{"formula": "Sc5In2Bi2", "sg": "Cmce", "xc": "r²SCAN+rVV10", "ΔE_f [eV/atom]": -0.68}
{"formula": "V2MnRh3", "sg": "Cmmm", "xc": "DFT-r2SCAN", "ΔE_f [eV/atom]": -0.44}
{"formula": "Ra2CuO3", "sg": "Immm", "xc": "DFT-r2SCAN", "ΔE_f [eV/atom]": -2.02}
{"formula": "Ba2Pd6SiAs", "sg": "R-3m, no. 166", "xc": "DFT-r2SCAN", "ΔE_f [eV/atom]": -0.74}
{"formula": "HoPdGa2", "sg": "Cmcm, no. 63", "xc": "DFT-r2SCAN", "ΔE_f [eV/atom]": -0.86}
{"formula": "GeSi2H", "sg": "P-3m1, no. 164", "xc": "r²SCAN+rVV10", "ΔE_f [eV/atom]": 0.04}
{"formula": "Sc3O4I", "sg": "Cmcm, no. 63", "xc": "DFT-r2SCAN", "ΔE_f [eV/atom]": -3.39}
{"formula": "Rb2AgAlH6", "sg": "I4/mmm, no. 139", "xc": "DFT-r2SCAN", "ΔE_f [eV/atom]": -0.18}